Computed values

## Al3Ag (C2/m, #12)
DFT-LDA results
density of states N(E) averaged over approximately E_F ± 0.2 eV: 0.320 states/eV per atom

## ordered BaGe0.5Si0.5 (Amm2, #38), (0 1 0) face, thickness t = 7.5 Å
DFT (PBEsol) results
density of states N(E) averaged over approximately E_F ± 0.2 eV: 0.876 states/eV per atom

## Al6In (C2/m, #12), (1 0 0) face, thickness t = 9.4 Å
PBE+D2 results
density of states N(E) averaged over approximately E_F ± 0.2 eV: 0.511 states/eV per atom

## tetragonal tungsten disilicide, (0 0 1) face, thickness t = 11.7 Å
WC results
density of states N(E) averaged over approximately E_F ± 0.2 eV: 0.525 states/eV per atom

## CoCu (P-6m2), (11-20) surface, 8.7 Å film
DFT (PBE) results
density of states N(E) averaged over approximately E_F ± 0.2 eV: 1.001 states/eV per atom
spin polarization ratio near the Fermi energy: -69.61 %
max. atomic spin moment m_s: 1.851 μB

## TaScGe4 (F222, #22), (1 1 0) face, thickness t = 4.4 Å
r2SCAN meta-GGA results
density of states N(E) averaged over approximately E_F ± 0.2 eV: 0.536 states/eV per atom

## CrGeTe2, (10-10) film, about 11 Å thick (on the ordered crystal's own axes), with Se for the outermost Te
DFT (PBE) results
remark: doubtful: the cell may not be fully relaxed
density of states N(E) averaged over approximately E_F ± 0.2 eV: 0.359 states/eV per atom
spin polarization ratio near the Fermi energy: 82.77 %
max. atomic spin moment m_s: 3.631 μB

## VSiC2 (R3m), (11-20) surface, 4.6 Å film
DFT (PBEsol) results
density of states N(E) averaged over approximately E_F ± 0.2 eV: 0.402 states/eV per atom